Task: estimate the r²SCAN result for W8Mo2Fe (C2/m).
Answer: formation energy 0.1 eV per atom

Task: estimate the r²SCAN result for CaY2In (P4/mmm).
Answer: imaginary part of the interband dielectric function at 0.5 eV 28, imaginary part of the interband dielectric function at 0.75 eV 30, imaginary part of the interband dielectric function at 1 eV 32, imaginary part of the interband dielectric function at 1.25 eV 28, imaginary part of the interband dielectric function at 1.5 eV 27 and imaginary part of the interband dielectric function at 2 eV 11

Q: What does r²SCAN give for RbPaN2 (R-3m)?
A: The principal EFG component Vzz at the N site is 2.01 ×10²¹ V/m², the N-site field-gradient asymmetry parameter is 0.00, the N quadrupolar coupling constant CQ (absolute value) is 0.995 MHz and the highest N NQR frequency is 0.746 MHz.

Task: estimate the r²SCAN+rVV10 result for C4H16As2N2O8 (P2_1/c).
Answer: N quadrupolar coupling constant CQ (absolute value) 1.58 MHz and highest N NQR frequency 1.53 MHz

Task: estimate the r²SCAN result for rhombohedral silver bismuth selenide (R-3m).
Answer: ⟨V_Bader⟩(Ag) 19.9 Å³, ⟨V_Bader⟩(Bi) 23.8 Å³ and ⟨V_Bader⟩(Se) 27.9 Å³

Task: estimate the r²SCAN result for Y5TaRu6 (Immm).
Answer: ⟨V_Bader⟩(Y) 14.1 Å³, ⟨V_Bader⟩(Ta) 15.1 Å³ and ⟨V_Bader⟩(Ru) 23.3 Å³

Q: What does r²SCAN give for Ca3Ni2Si2 (Pbcm)?
A: The avg. Bader charge (Ca) is 1.31 e, the avg. Bader charge (Ni) is -0.79 e and the avg. Bader charge (Si) is -1.18 e.

Q: What does r²SCAN+U give for In2CrF5 (P-1)?
A: The electron effective mass m* is 1.70 m0.

Q: What does r²SCAN give for V5MoSi2 (P-4m2)?
A: The d ln M/d ln V is -0.83 and the bulk modulus B is 216 GPa.

Task: estimate the r²SCAN result for ZrAgAu (Imm2).
Answer: calculated band gap including spin-orbit coupling 0.00 eV

Task: estimate the r²SCAN+rVV10 result for YGaBr (P-3m1).
Answer: occupation n_4p per Br atom 5.3 and barycentre of the filled part of the Br 4p band referenced to the Fermi energy -4.90 eV

Q: What does r²SCAN give for NaMgCuH4 (P2_1/m)?
A: The principal EFG component Vzz at the Na site is 0.48 ×10²¹ V/m², the Na-site field-gradient asymmetry parameter is 0.66, the Na quadrupolar coupling constant CQ (absolute value) is 1.19 MHz, the highest Na NQR frequency is 0.639 MHz, the principal EFG component Vzz at the Mg site is -1.12 ×10²¹ V/m² and the Mg-site field-gradient asymmetry parameter is 0.68.